According to PBEsol, WMo4As4P in Cm (+0.8% equibiaxial strain in (001)) has a largest P–ligand distance in the first coordination shell of 2.485 Å and a relative change in the (001) interplanar spacing of -0.594 %. At the PET-OMat-S (machine-learned potential) level, SnSiGe2 in P3m1 (P3m1 order with 25% unlike pairs) shows an E − E(P31m ordering) of 0.239 meV atom⁻¹. At the PET-OMAD-S (machine-learned potential) level, a 2D slab of molybdenum trioxide (strained -0.75% along both in-plane axes) shows an E(ε) − E(0) of 0.987 meV atom⁻¹ and an average in-plane stress σ2D (+ tensile, − compressive) of -1.228 N/m. At the PBEsol level, BaSnS2 in P2_1/c (uniaxially strained by +2% along [010], zero transverse strain) shows a hole effective mass (harmonic mean over directions) of 0.392 m_e, an E(ε) − E(0) of 1.493 meV atom⁻¹ and a σ (uniaxial, tension positive) of 0.821 GPa.